DFT results

When YScSi3N4O3 [Cmm2, no. 35] is calculated with revPBE (remark: doubtful: it includes the strain energy of another functional's geometry), the formation energy is -1.8 eV per atom.
We ran DFT (PBEsol) on Li2VO2F [C2/m, no. 12] and found that its formation energy is -2.5 eV per atom.
We ran DFT (PBEsol) on cubic GeTe [Fm-3m, no. 225] and found that its formation energy is -0.1 eV per atom. Experimentally, GeTe (R3m) has a formation enthalpy of -7.8 kcal/mol (298 K).
When BaSn [Cmcm, no. 63] is calculated with SevenNet-l3i5 (machine-learned potential), the formation energy is -0.7 eV per atom.
We ran r2SCAN meta-GGA on Li3In2CoO6 [C2/m, no. 12] and found that its formation energy is -1.8 eV per atom.
We ran PET-OMat-S+D3(BJ) (machine-learned potential) on Mg2ZnCl6 [C2/m, no. 12] and found that its formation energy is -1.9 eV per atom.
We ran DFT (PBE) on Ba3Al3Si2Ge [R32, no. 155] and found that its formation energy is -0.4 eV per atom.
When β-LiAg [Pm-3m, no. 221] is calculated with SevenNet-0 (machine-learned potential), the formation energy is -0.2 eV per atom.
When ordered Na2Se0.5S2.5 [Cm, no. 8] is calculated with r2SCAN meta-GGA, the formation energy is -0.8 eV per atom.
We ran PET-OMat-S+D3(BJ) (machine-learned potential) on K2NaNb3S9 [P3m1] and found that its formation energy is -1.0 eV per atom.
When Ti7C2N5 [C2/m, no. 12] is calculated with DFT (PBEsol), the formation energy is -1.7 eV per atom.
When Sc3In4GaBAl3N12 [P3, no. 143] is calculated with PET-OMat-S (machine-learned potential), the formation energy is -0.8 eV per atom.
We ran PET-OMAD-S+D3(BJ) (machine-learned potential) on a nanosheet of BiSbSe3 [R3m, no. 160] (layer number N = 1) and found that its formation energy is -0.2 eV per atom.
We ran optB86b-vdW on a nanosheet of α-SnO (layer number N = 1) (remark: doubtful: it includes the strain energy of another functional's geometry) and found that its formation energy is -1.4 eV per atom.
When cubic K3Bi is calculated with PET-MAD-S 1.6 (machine-learned potential), the formation energy is -0.5 eV per atom. When K3Bi (P63/mmc) is measured, the formation enthalpy is -226.4 kJ/mol, or -0.5866 eV/atom.
When ordered PbS0.5Se0.5 [P4mm, no. 99] is calculated with r2SCAN meta-GGA, the formation energy is -0.7 eV per atom.
When Sc2InN3 [P-3m1, no. 164] is calculated with DFT (PBEsol), the formation energy is -1.3 eV per atom.
When Sb3AsO6 [P21, no. 4] is calculated with PBE+D3 (remark: doubtful: it includes the strain energy of another functional's geometry), the formation energy is -1.3 eV per atom.
When Ca2AgZn [Amm2, no. 38] is calculated with PET-MAD-S 1.6 (machine-learned potential), the formation energy is -0.3 eV per atom.
We ran DFT (PBE) on TiMoSi2 [Pmn21, no. 31] (remark: doubtful: it includes the strain energy of another functional's geometry) and found that its formation energy is -0.5 eV per atom.
When In4Al4P4Sb3As [R3m, no. 160] is calculated with DFT (PBE), the formation energy is -0.3 eV per atom.
We ran MACE-MPA-0 (machine-learned potential) on ordered Cs0.5Rb0.5O [Pmmn, no. 59] and found that its formation energy is -1.1 eV per atom.
When GeSb2Te4 [R-3m, no. 166] is calculated with DFT (PBEsol), the formation energy is 0.0 eV per atom. When it is measured, the formation enthalpy is -79.14 kJ/mol, or -0.1172 eV/atom (layered tetradymite-like, 298 K, silver-saturated, extrapolated from 455-505 K, EMF of galvanic cells).
When Mg4Zn2CdO7 [C2/m, no. 12] is calculated with r2SCAN+rVV10, the formation energy is -2.3 eV per atom.